- KSnS3 (P-1), -4.5% biaxial strain in the (001) plane, other dimensions held: HSE06 calculated Eg (direct) 2.730 eV
- Al7P4Sb3 (R3m): Hartree-Fock+SOC calculated Eg (direct) 6.192 eV
- LiNbPtCd (F-43m): LC-ωPBE calculated Eg (direct) 5.470 eV
- Zn4SnSiO8 (F-43m): HSE06 calculated Eg (direct) 3.302 eV
- Rb2InBiI6 (R-3): PBEsol+D3(BJ) calculated Eg (direct) 0.964 eV
- SnGe3O6 (R3), at 1 GPa: SCAN0 calculated Eg (direct) 5.295 eV
- gallium monoxide (Imm2), -0.5% uniaxial strain along [010]: revPBE0 calculated Eg (direct) 3.596 eV
- Ca3PbF8 (Pm-3m), +0.8% biaxial strain in the (001) plane: B3PW91 calculated Eg (direct) 7.403 eV
- SnPtS4 (P-3m1), +4.5% uniaxial strain along [1-100], other dimensions held: SCAN0 calculated Eg (direct) 2.890 eV
- CdSiBr6 (R-3): SG4 calculated Eg (direct) 1.268 eV
- zinc-blende SiGe, -1.2% biaxial strain in the (110) plane: TPSSh calculated Eg (direct) 2.752 eV, E_strained − E_unstrained 7.495 meV/atom, average of the two in-plane principal stresses (tension taken as positive) -2.518 GPa
- gamma-SeO2 (Pmc21): B3LYP calculated Eg (direct) 5.653 eV
- CaMg2Sb2 (P-3m1), at 6 GPa: WC calculated Eg (direct) 1.454 eV
- silicon carbide (Imm2), +1.6% biaxial strain in the (100) plane: AM05 calculated Eg (direct) 1.653 eV; vs expt.: unstrained SiC (3C, F-43m): smallest direct gap 6.0 eV (298 K)
- InHfF5 (Imm2): PBEsol calculated Eg (direct) 3.812 eV
- magnesium indium selenide (I-42m), -0.8% biaxial strain in the (110) plane: HISS calculated Eg (direct) 2.412 eV, E_strained − E_unstrained 0.860 meV/atom, average of the two in-plane principal stresses (tension taken as positive) -0.610 GPa